Simulation summary

initially unpassivated copper (110) surface with nitrogen adsorbed to an areal density of 5.6 atoms/nm², reaction N(g) → N(surface), 0.72 nm² supercell by RPBE//r2SCAN+rVV10 (remark: r2SCAN+rVV10 missed its lab check; a rebuilt layer, which a real surface needn't reach) -> mean energy change of the reaction on going from zero to this coverage -4.06 eV
surface obtained from bare a-HfO2 by exchanging 2.5 O per nm² for 2 F apiece, reaction O(surface) + F2(g) → 2 F(surface) + 1/2 O2(g), 1.20 nm² supercell by rev-vdW-DF2//r2SCAN+rVV10 (remark: not checked against measurements; a rebuilt layer, which a real surface needn't reach; one patch of a glass that a learned potential made) -> mean energy change of the reaction on going from zero to this coverage -5.22 eV
rearranged form of amorphous InGaZnO4 with OH, after adsorbing 3.4 HF per nm², reaction HF(g) → HF(surface, split or whole), 1.16 nm² cell by r2SCAN+rVV10 (remark: not checked against measurements; a rebuilt layer, which a real surface needn't reach; one patch of a glass that a learned potential made) -> mean energy change of the reaction on going from zero to this coverage -1.48 eV, mean differential reaction energy over the coverage step from 1.7 per nm² to this coverage -1.39 eV
hydroxyl-terminated MgO(111) slab (13.1 bridging OH/nm²) that has adsorbed 1.1 HF/nm², reaction HF(g) → HF(surface, split or whole), 0.92 nm² supercell by RPBE//r2SCAN+rVV10 (remark: not checked against measurements; a rebuilt layer, which a real surface needn't reach) -> mean energy change of the reaction on going from zero to this coverage -1.32 eV
initially unpassivated iridium (111) surface with iodine adsorbed to an areal density of 3.9 atoms/nm², reaction HI(g) → I(surface) + 1/2 H2(g), 0.76 nm² supercell by rev-vdW-DF2//r2SCAN+rVV10 (remark: r2SCAN+rVV10 missed its lab check) -> mean energy change of the reaction on going from zero to this coverage -1.86 eV
rearranged form of bare C54-TiSi2(001), after adsorbing 15.3 H per nm², reaction 1/2 H2(g) → H(surface), 1.57 nm² supercell by r2SCAN+rVV10 (remark: not checked against measurements; a rebuilt layer, which a real surface needn't reach) -> mean energy change of the reaction on going from zero to this coverage -0.19 eV, mean differential reaction energy over the coverage step from 11.5 per nm² to this coverage -0.18 eV
initially bare Ni(100), after adsorbing 25.0 H per nm², reaction H(g) → H(surface), 0.96 nm² cell by RPBE//r2SCAN+rVV10 (remark: r2SCAN+rVV10 missed its lab check; a rebuilt layer, which a real surface needn't reach; its electronic state is in doubt) -> mean energy change of the reaction on going from zero to this coverage -2.48 eV
fluorinated α-Al2O3(0001), with 15.3 bridging F per nm², after replacing 4.4 O per nm² by 2 F each, reaction O(surface) + 2 HF(g) → 2 F(surface) + H2O(g), 1.37 nm² supercell by RPBE//r2SCAN+rVV10 (remark: not checked against measurements; a rebuilt layer, which a real surface needn't reach) -> mean energy change of the reaction on going from zero to this coverage -0.65 eV, mean differential reaction energy over the coverage step from 2.9 per nm² to this coverage -1.02 eV
initially clean InP(110) after adsorption of 16.3 Cl atoms per nm², reaction 1/2 Cl2(g) → Cl(surface), 1.47 nm² supercell by r2SCAN+rVV10 (remark: this method missed its lab check on metals; a rebuilt layer, which a real surface needn't reach) -> mean energy change of the reaction on going from zero to this coverage -1.61 eV, mean differential reaction energy over the coverage step from 12.2 per nm² to this coverage -1.16 eV
F-substituted α-MoO3(010) (initially bare, 0.8 O replaced per nm², 2 F per replaced O), reaction O(surface) + F2(g) → 2 F(surface) + 1/2 O2(g), 1.29 nm² supercell by HSE06//r2SCAN+rVV10 (remark: not checked against measurements; the slab may be too thin) -> mean energy change of the reaction on going from zero to this coverage -2.94 eV
GaN(10-10) (initially clean) + 4.1 HF(ads) per nm², reaction HF(g) → HF(surface, split or whole), 0.99 nm² supercell by r2SCAN+rVV10 (remark: not checked against measurements) -> mean energy change of the reaction on going from zero to this coverage -2.94 eV, mean differential reaction energy over the coverage step from 3.0 per nm² to this coverage -3.08 eV
hydroxylated anatase TiO2(001), with 4.7 terminal OH per nm², after replacing 1.6 OH per nm² by F, reaction OH(surface) + 1/2 F2(g) → F(surface) + 1/2 O2(g) + 1/2 H2(g), 1.28 nm² cell by RPBE//r2SCAN+rVV10 (remark: not checked against measurements; a rebuilt layer, which a real surface needn't reach) -> mean energy change of the reaction on going from zero to this coverage -0.90 eV
Si(111):H, one H on each top Si atom, after substituting F for 0.9 H per nm², reaction H(surface) + 1/2 F2(g) → F(surface) + 1/2 H2(g), 1.15 nm² supercell by r2SCAN+rVV10 (remark: this method missed its lab check on metals) -> mean energy change of the reaction on going from zero to this coverage -3.84 eV
initially unpassivated aluminum (110) surface with hydrogen adsorbed to an areal density of 17.8 atoms/nm², reaction 1/2 H2(g) → H(surface), 0.90 nm² supercell by r2SCAN+rVV10 (remark: this method missed its lab check; a rebuilt layer, which a real surface needn't reach) -> mean energy change of the reaction on going from zero to this coverage 0.00 eV, mean differential reaction energy over the coverage step from 13.3 per nm² to this coverage 0.08 eV
hydroxylated β-Ga2O3(010), with 5.8 terminal OH and 5.8 bridging OH per nm², after replacing 8.7 OH per nm² by Cl, reaction OH(surface) + HCl(g) → Cl(surface) + H2O(g), 1.37 nm² cell by HSE06//r2SCAN+rVV10 (remark: not checked against measurements; a rebuilt layer, which a real surface needn't reach) -> mean energy change of the reaction on going from zero to this coverage -0.16 eV, mean differential reaction energy over the coverage step from 5.8 per nm² to this coverage 0.22 eV
α-quartz SiO2(0001), 9.7 geminal silanols/nm², after 9.7 OH/nm² were exchanged for F, reaction OH(surface) + HF(g) → F(surface) + H2O(g), 1.44 nm² supercell by r2SCAN+rVV10 (remark: not checked against measurements) -> mean energy change of the reaction on going from zero to this coverage -0.21 eV, mean differential reaction energy over the coverage step from 6.3 per nm² to this coverage -0.22 eV